MACE-MPA-0 (machine-learned potential) run on WCrFeAl (F-43m), neutral Fe-on-Cr antisite, 32-atom cell, from the pure elements finished: defect formation enthalpy ΔHf = -0.51 eV